## TaAlCoCu3 intermetallic (space group R3m)
r2SCAN results
remark: doubtful: the cell and its end members may not have kept one structure
energy of mixing ΔE_mix (reference states: TaAlCo4 and TaAlCu4, both in space group F-43m): -42.35 meV atom⁻¹

## strontium bismuth arsenide (SrBiAs) (space group Cmcm), neutral Bi vacancy, relative to the pure elements, supercell of 30 atoms
r2SCAN results
remark: doubtful: the cells may differ in a second way, such as a distortion that only some of them made, so their differences needn't come from the stated change
ΔEf: 0.61 eV

## K4H2ClBr (space group P2/m), neutral Br vacancy, 32-atom supercell
r2SCAN results
average outward movement of the atoms coordinating the defect site: -0.066 Å
maximum change in position of a host atom: 0.081 Å

## Lu2FeS4 (space group Fd-3m), Au substituting for Fe, 1 in 4
r2SCAN results
DOS within ~0.4 eV of EF: 0.200 states/eV per atom
near-EF spin polarization: -81.38 %
total spin moment per cell: 13 μ_B
maximum site-projected spin moment: 3.626 μ_B

## Ta6Ru5Rh intermetallic (space group C2/m), (110) facet, 8.1 Å thick
vdW-DF2 results
DOS within ~0.2 eV of EF: 0.874 states/eV per atom

## MgGeP2O8 (space group C2/m), neutral Ge vacancy, 48-atom supercell
r2SCAN results
average outward movement of the atoms coordinating the defect site: 0.219 Å
maximum change in position of a host atom: 0.304 Å

## Y3Pd2Zn intermetallic (space group P-3m1), neutral Y vacancy (next to 7 Pd, 6 Y and 1 Zn), relative to the pure elements, supercell of 36 atoms
PBEsol results
ΔEf: 1.18 eV

## LaAsS (space group Pnma)
r2SCAN results
unit cell dimension a: 17.78 Å
b-axis length: 3.973 Å
lattice constant c: 4.086 Å
D_calc: 5.657 g/cm^3
mean nearest-neighbour (NN) spacing: 2.801 Å
smallest interatomic separation: 2.553 Å

## Ta10W intermetallic (space group C2/m), (100) facet, 5.8 Å thick
PBEsol results
work function: 3.74 eV

## tantalum rhenium silicide (TaReSi) (space group P-62m)
PBEsol results
formation energy from the elements: -0.51 eV per atom

## CaAuZn3 intermetallic (space group I4mm), (100) facet, 8.1 Å thick
HSE06 results
DOS within ~0.2 eV of EF: 0.358 states/eV per atom

## Li3BiO4 (space group Fmmm)
HSE06+BSE results
exciton binding energy (lowest direct state): 0.511 eV

## Ti4In5AgAl6 intermetallic (space group Fmmm)
PBEsol results
formation energy from the elements: -0.21 eV per atom

## tantalum molybdenum carbide (TaMoC2) (space group P-3m1), neutral Mo vacancy, relative to the pure elements, supercell of 36 atoms
PET-MAD-S 1.6 (machine-learned potential) results
ΔEf: 4.30 eV

## Zr4NbN5 (space group R-3m), neutral Nb-on-Zr antisite (site 1 of 2), 30-atom cell, from the pure elements
PET-OMat-S (machine-learned potential) results
ΔEf: 1.57 eV

## CsClF2 (space group Pnnm), (010) facet, 7.6 Å thick
HSE06 results
mean nearest-neighbour (NN) spacing: 2.128 Å
slab thickness d between the centres of the outermost atoms: 5.941 Å
smallest interatomic separation: 1.799 Å

## WCr4Al intermetallic (space group F-43m), Mn at the Cr position, 1 out of 16
HSE06 results
DOS within ~0.4 eV of EF: 0.427 states/eV per atom

## InGa2P2Sb (space group Cm), neutral Ga vacancy (next to 2 P and 2 Sb), 36-atom supercell
vdW-DF-cx results
remark: doubtful
total spin moment per cell: 0.140 μ_B
maximum site-projected spin moment: 0.052 μ_B

## cobalt zinc silicide (Co2ZnSi) (space group Cmmm)
r²SCAN+rVV10 results
mean atomic volume: 10.7 Å³ per atom

## WAs2 (space group C2/m), Mn substituting for W, 1 in 12
PBEsol results
substitution energy: -0.04 eV

## rubidium lithium selenide (RbLiSe) (space group P4/nmm)
LDA results
remark: doubtful: it includes the strain energy of another functional's geometry
formation energy from the elements: -1.25 eV per atom

## ZrNi2Si2 (space group I4/mmm), (100) surface, 5.6 Å film
PBEsol results
work function: 4.58 eV

## strontium manganese palladium arsenide (SrMnPdAs2) (space group I-4m2)
r2SCAN results
remark: without LO-TO splitting
highest-frequency Γ mode without LO–TO splitting: 216 1/cm

## NbW2MoS8 (space group Pmm2), Bi substituting for W (site 2 of 2), 1 in 4
rev-vdW-DF2 results
substitution energy: 5.54 eV

## In2Ga2As3Sb (space group Pmm2), Hg at the Ga position (next to 4 As), 1 out of 8
WC results
remark: doubtful: it includes the strain energy of another functional's geometry
substitution energy: 0.90 eV

## hafnium nickel silicide (HfNi2Si2) (space group I4/mmm), Ge at the Si position, 1 out of 18
PET-OMat-S (machine-learned potential) results
substitution energy: 0.74 eV

## tetragonal GeO2, Rh at the Ge position, 1 out of 8
r2SCAN results
substitution energy: 3.07 eV

## LaPdGa4 intermetallic (space group Cmcm)
PET-OMat-S (machine-learned potential) results
mean atomic volume: 19.9 Å³ per atom

## Ag2SeS3 (space group Cc)
PET-MAD-S 1.6 (machine-learned potential) results
incompressibility: 31 GPa

## LaAu2ZnGa2 intermetallic (space group P-3m1), (11-20) facet, 8.8 Å thick
PET-MAD-S 1.6 (machine-learned potential) results
surface energy σ: 1.01 J m⁻²

## La2Zr2O5Te2 (space group I4/mmm), (101) surface, 4.1 Å film
PBEsol results
E_vac − E_VBM: 4.20 eV

## V3Mo2Ru intermetallic (space group P4/mmm), (110) facet, 4.3 Å thick
r²SCAN+SOC results
surface energy σ: 2.91 J m⁻²